Simulation summary

r2SCAN+rVV10 run on ClF3 adsorbate on an unpassivated Si0.5Ge0.5(100) substrate, p(2×2) buckled-dimer reconstruction, coverage 0.82 per nm², reacted: split into Cl (on Ge) and 3 × F (on Si), 3 Cl-F bonds opened (remark: one random arrangement of the alloy) finished: nonlocal dispersion term of the adsorption energy = -0.16 eV
r2SCAN+rVV10 run on N,N-dimethylsilylamine adsorbed on clean Rh(111), coverage 1.01 per nm², reacted: split into SiC2H6N (on Rh) and 3 × H (on Rh), 3 Si-H bonds opened finished: nonlocal dispersion term of the adsorption energy = -0.49 eV
r2SCAN+rVV10 run on 1,3-dimethylimidazol-2-ylidene adsorbed on bare monoclinic WO3(001), adsorbed as the whole molecule, 0.92 per square nanometre (remark: a self-trapped state could be lower; the gap nearly closes, so it's sensitive to the cell and method) finished: nonlocal dispersion term of the adsorption energy = -0.50 eV